## Ca7 O38 Sr1 Ta12 (R3)
r2SCANh results
theoretical band gap: 4.2 eV

## B6 Nb3 W2 (Cmmm), (131) facet
r2SCAN results
WF: 4.5 eV